Computed values

According to DFT (PBEsol), hexagonal Ge3Si3N8 (P-6) (ε_biax = -3% in the (0001) plane) has a lattice constant a of 7.598 Å, a lattice constant c of 3.038 Å, a density of 4.529 g/cm³, a mean distance to the nearest neighbour of 1.740 Å and a strain normal to the (0001) plane of 1.453 %.

According to DFT (PBEsol), orthorhombic intermetallic FePtNi2 (Pmma) (ε_biax = +3% in the (100) plane) has a lattice constant a of 5.135 Å, a lattice constant b of 3.649 Å, a lattice constant c of 5.316 Å, a density of 12.28 g/cm³, a mean distance to the nearest neighbour of 2.507 Å and a shortest distance from Pt to its first shell of neighbours of 2.568 Å.

At the DFT (PBE) level, GaAlSb2 (R3m) shows a lattice constant a of 4.402 Å, a lattice constant c of 21.55 Å, a density of 4.686 g/cm³, a mean distance to the nearest neighbour of 2.694 Å, a shortest distance from Ga to its first shell of neighbours of 2.693 Å and a longest distance from Ga to its first shell of neighbours of 2.695 Å.

According to DFT (PBE), hexagonal intermetallic NbMn2 (P6_3/mmc) (FM) has a lattice constant a of 4.810 Å, a lattice constant c of 7.886 Å, a density of 8.525 g/cm³ and a mean distance to the nearest neighbour of 2.510 Å. In the lab, NbMn2 (C14, P63/mmc) shows a = 4.87, c = 7.97 Å.

According to DFT (PBEsol), a two-dimensional crystal of nickel chloride NiCl2 has a lattice constant a of 3.416 Å, a mean distance to the nearest neighbour of 2.355 Å and a height between the outermost atoms of 2.574 Å.

At the DFT (PBE) level, trigonal SnSi4C5 (P3m1) (-3% strain applied along the [1-100] axis) shows a lattice constant a of 3.132 Å, a lattice constant c of 13.19 Å, a density of 4.234 g/cm³, a mean distance to the nearest neighbour of 1.908 Å, a shortest distance from C to its first shell of neighbours of 1.852 Å and a longest distance from C to its first shell of neighbours of 2.055 Å.

According to DFT (PBEsol), orthorhombic indium gallium aluminum arsenide InGaAlAs3 (Pmm2) (+0.75% strain applied along the [001] axis) has a lattice constant a of 4.099 Å, a lattice constant b of 12.31 Å, a lattice constant c of 5.853 Å, a density of 4.904 g/cm³, a mean distance to the nearest neighbour of 2.490 Å and a shortest distance from As to its first shell of neighbours of 2.456 Å.

According to DFT (PBEsol), Fe3Au (Pm-3m) has a lattice constant a of 3.706 Å, a density of 11.89 g/cm³ and a mean distance to the nearest neighbour of 2.621 Å.

According to r2SCAN meta-GGA, rhombohedral gallium bromide Ga4Br7 (R-3m) (ε_biax = -0.75% in the (0001) plane) has a lattice constant a of 7.307 Å, a lattice constant c of 45.04 Å, a density of 4.009 g/cm³, a mean distance to the nearest neighbour of 2.563 Å, a shortest distance from Br to its first shell of neighbours of 2.326 Å and a longest distance from Br to its first shell of neighbours of 2.544 Å.

According to DFT (PBEsol), Co3Pd3In2Bi2 (Pmm2) has a lattice constant a of 4.388 Å, a lattice constant b of 5.299 Å, a lattice constant c of 7.609 Å, a density of 10.73 g/cm³, a mean distance to the nearest neighbour of 2.529 Å and a shortest distance from Co to its first shell of neighbours of 2.407 Å.

At the DFT (PBE) level, W3Co20B6 (Fm-3m) shows a lattice constant a of 10.48 Å.

According to r²SCAN+D3(BJ), monoclinic Mo4Se3S5 (Cm) (ε_biax = -1.2% in the (100) plane) has a lattice constant a of 25.94 Å, a lattice constant b of 3.179 Å, a lattice constant c of 5.499 Å, a density of 5.842 g/cm³, a mean distance to the nearest neighbour of 2.421 Å and a shortest distance from Mo to its first shell of neighbours of 2.384 Å.